Formula	Space group	Case	Method	Remark	Ionization potential [eV]
SnBiSbTe4	R3m	sheet, 2 layers	rev-vdW-DF2	doubtful	4.96